DFT results

[DFT-PBE] BaPb3S2O10 [Cm, monoclinic]: average distance from Pb to its 3 nearest neighbors = 2.371 Å, average distance from Ba to its 3 nearest neighbors = 2.720 Å